| formula | symmetry | system | functional | formation energy from the elements [eV/atom] |
|---|---|---|---|---|
| Sn2MoTe5 (tin molybdenum telluride) | P-1 | - | r2SCAN+rVV10 | -0.24 |
| thortveitite-type In2Si2O7 | - | - | r2SCAN | -2.51 |
| Cs2BeO2 (cesium beryllium oxide) | I4/mmm | - | r2SCAN | -1.86 |
| Ag2 Rh1 Se5 Si1 | P21/m | - | r2SCAN+rVV10 | -0.33 |
| Fe3GaO6 (iron gallium oxide) | R32 | - | r2SCAN+U | -1.81 |
| ErFe3N4 | Pnma | no spin | r2SCAN | -0.34 |
| Li-Fe-Pd-Al compound LiFe3PdAl5 | R3m | - | PBEsol | -0.42 |
| Co3Ni2Cu8 | R-3m | - | r2SCAN | 0.03 |
| Cu2 N4 Si1 Sn3 | P21 | - | r2SCAN+rVV10 | -0.21 |
| HfTi2O5 | P63/mmc | - | r2SCAN+U | -3.19 |
| Ga2MoO5 (gallium molybdenum oxide) | P21/c | - | r2SCAN | -2.07 |
| Ru-Al-Sn compound RuAl2Sn4 | Pmma | - | r2SCAN | -0.17 |
| Nb4Ge3 | I4/mcm | - | r2SCAN | -0.28 |
| Ba-Hf-Al compound BaHfAl | Pmmn | - | r2SCAN | -0.26 |
| ScIn5O4 | P-3m1 | - | r2SCAN | -1.61 |
| Cd2Sc2O5 (cadmium scandium oxide) | P-3m1 | - | r2SCAN | -2.58 |
| Zr2Cr4Si5 (zirconium chromium silicide) | Ibam | - | r2SCAN | -0.48 |
| ScTiCoPd5 | P4/mmm | - | r2SCAN | -0.66 |
| Al5N4 (aluminum nitride) | P63mc | - | r2SCAN | -1.30 |
| InAl2As3 (indium aluminum arsenide) | Cc | - | r2SCAN+rVV10 | -0.52 |
| Mn-Co-Ga compound Mn2Co4Ga | Immm | - | r2SCAN | -0.18 |
| CuAgC (copper silver carbide) | P3 | - | r2SCAN | 0.06 |
| Ir1 Mg1 Rh2 Y1 Zn1 | P3m1 | - | r2SCAN | -0.53 |
| CaMgC (calcium magnesium carbide) | Pnma | - | r2SCAN+rVV10 | 0.19 |
| ScMn3Si (scandium manganese silicide) | Fm-3m | - | r2SCAN | -0.32 |
| Ag1 S6 Sb2 Ta1 | Cc | - | r2SCAN+rVV10 | -0.55 |
| Sc3Se5 (scandium selenide) | P-1 | - | r2SCAN+rVV10 | -1.81 |
| ScB | I41/amd | - | r2SCAN | -0.52 |
| NbPdS3 (niobium palladium sulfide) | C2/c | - | r2SCAN+rVV10 | -0.92 |
| Ag1 F2 Mn1 O4 Sb1 | P-1 | - | r2SCAN+U+rVV10 | -1.74 |
| As1 Sb1 Se1 Te2 | C2/m | - | r2SCAN+rVV10 | -0.12 |
| Ca2ZrCrC2N2 | P63/mmc | - | r2SCAN | -0.92 |